Calculated properties

Compound & System & Method & Remark & Stable charge across the gap of Si0.5Ge0.5 [e] \\
\hline
Si dangling bond (backed by three O) with added NH2 near the interface of SiO2 on Si0.5Ge0.5(001) strained to Si & 3.2 Å into the a-SiO$_2$ from interface 2 & r²SCAN & one site in one model; shallow levels aren't counted; a lower structure may be missing; its depth differs with its charge & 0.00 \\